Within GGA-PBEsol, the (010) surface of Na2TlAs (P21/m) (6.8 Å film) is found to have a surface formation energy of 0.38 J m-2.

Within PET-OMat-S (machine-learned potential), a (010)-oriented surface of IrTe5 (C2/m) (d_slab = 6.1 Å) is found to have a surface formation energy of 0.43 J m-2.

Within HSE03, a (0001)-oriented film of Cr3N2 (t ≈ 7 Å, outermost N atoms replaced with O) is found to have an electron work function of 5.09 eV.

A neutral Ag vacancy (V_Ag) (next to 2 Ag, 4 Cu, 2 Ni and 4 Sn) in Sn2NiCu3Ag2 (Pm) (32 atoms/cell) was studied in SOGGA, where its DOS near EF (about ±0.4 eV) equals 0.399 states/eV per atom.

Ag2Pd (I4/mmm) was studied in GGA-PBEsol, where its calculated VBM–CBM gap equals 0.00 eV.

Within PET-OMAD-S (machine-learned potential), Sn2AuPd8 (C2/m) is found to have a formation energy per atom of -0.37 eV atom⁻¹.

Within r2SCAN meta-GGA, a neutral Pd vacancy (V_Pd) in Ni3PdGeSi3 (Pm) (vs. pure elements, 32 atoms/cell) is found to have a ΔEf of 1.97 eV.

The (11-20) surface of KGdS2 (R-3m) (4.0 Å film) was studied in PBEsol+SOC, where its ionization potential (IP) equals 5.05 eV.

MgCuSnS4 (Imma) was studied in HSE12, where its DOS near EF (about ±0.4 eV) equals 0.519 states/eV per atom.

LiNa4I5 (Immm) was studied in HSE06 hybrid DFT, where its calculated VBM–CBM gap equals 4.70 eV.

A (001)-oriented surface of BiIn2Te (Cmcm) (d_slab = 6.1 Å) was studied in r2SCAN meta-GGA, where its avg. NN distance rNN equals 2.981 Å, its slab thickness between the outermost nuclei equals 4.054 Å and its shortest interatomic distance d_min equals 2.923 Å.

Sn2BeMgAs4 (I-4) was studied in PET-MAD-S 1.6 (machine-learned potential), where its elastic modulus C44 equals 41.47 GPa, its VRH Poisson's ratio equals 0.269, its polycrystalline P-wave velocity equals 4.552 km/s, its speed of sound (shear waves, polycrystal) equals 2.558 km/s and its elastic-constant Debye temperature TD equals 290.2 K.

Ta4NiPt (I422) was studied in HSE06 hybrid DFT, where its DOS near EF (about ±0.4 eV) equals 0.601 states/eV per atom, its polycrystalline shear modulus in the Voigt-Reuss-Hill approximation equals 113.3 GPa, its VRH Young's modulus equals 294.6 GPa, its VRH Poisson's ratio equals 0.299, its polycrystalline P-wave velocity equals 4.914 km/s and its speed of sound (shear waves, polycrystal) equals 2.629 km/s.

Within GGA-PBEsol, a neutral Ga vacancy (site 3 of 3) in La2Au3ZnGa4 (P-4m2) (30-atom cell, from the pure elements) is found to have a ΔEf of 1.82 eV.

The (100) surface of WTiO4 (P21212) (7.0 Å film) was studied in r2SCAN meta-GGA (remark: doubtful: the average over energy may be far from the value at the Fermi level itself, and can even change the other way), where its DOS near EF (about ±0.2 eV) equals 0.548 states/eV per atom.

Within HISS, AlIn3P2As2 (Amm2) is found to have a calculated max. energy gap near EF of 1.788 eV and a calculated ε(lowest unoccupied) − ε(highest occupied) of 1.788 eV.

Within GGA-PBEsol, NbTa5As3P3 (P3m1) is found to have a DOS near EF (about ±0.4 eV) of 0.209 states/eV per atom.

Within GGA-PBEsol, Ga4HgAs4S (R3m) (remark: doubtful: the gap is so narrow that the bands may be inverted) is found to have a reciprocal of the direction-averaged inverse hole effective mass of 0.052 m_0.

Within HISS, a (110)-oriented surface of PtIrSc2 (P4/mmm) (d_slab = 9.1 Å) is found to have a calculated VBM–CBM gap of 0.00 eV.

Within SG4, Al9Co2Sr (P6/mmm) is found to have a DOS near EF (about ±0.4 eV) of 0.215 states/eV per atom.

A (001)-oriented surface of InZn2La (Pmma) (d_slab = 7.7 Å) was studied in GAM (remark: doubtful: it includes the strain energy of another functional's geometry), where its surface formation energy equals 0.64 J m-2.

A neutral S-on-Se antisite defect (S_Se) in Cd2SSe (Pmmn) (vs. pure elements, 32 atoms/cell) was studied in PET-OMAD-S (machine-learned potential), where its ΔEf equals -0.13 eV.

Pt2NbSe2STe3 (Cm) was studied in rev-vdW-DF2, where its formation energy per atom equals -0.40 eV atom⁻¹.

Within HISS, a (11-20) film of SrBiO3 (about 12 Å thick (on the ordered crystal's own axes)) is found to have a calculated VBM–CBM gap of 2.13 eV.

A (100)-oriented surface of CuAg8 (P-1) (d_slab = 9.4 Å) was studied in r2SCAN meta-GGA, where its DOS near EF (about ±0.2 eV) equals 0.264 states/eV per atom.

A (010)-oriented surface of InPt5 (Cmmm) (d_slab = 11.9 Å) was studied in r2SCAN+D3(BJ)+SOC (remark: doubtful: it includes the strain energy of another functional's geometry), where its surface formation energy equals 2.51 J m-2.

Within r2SCAN meta-GGA, Hf3Cu2Zn3 (P-62m) is found to have a DOS near EF (about ±0.4 eV) of 0.733 states/eV per atom.

Within PET-OMat-S (machine-learned potential), Hg2Cd3S5 (Imm2) is found to have a K0 of 52 GPa.

Within HSE06 hybrid DFT, a (100)-oriented surface of KHS (Cmcm) (d_slab = 4.6 Å) is found to have an electron affinity of 1.29 eV.

The (10-10) surface of Mg3Y3PdCu2 (P-62m) (6.4 Å film) was studied in r2SCAN meta-GGA, where its avg. NN distance rNN equals 2.766 Å, its slab thickness between the outermost nuclei equals 4.930 Å and its shortest interatomic distance d_min equals 2.623 Å.

Fr4RbBr5 (Immm) was studied in HSEsol, where its calculated VBM–CBM gap equals 4.87 eV.

The (10-10) surface of Sc2Hf3N4 (P-3m1) (11.0 Å film) was studied in r2SCAN+SOC, where its electron work function equals 3.77 eV.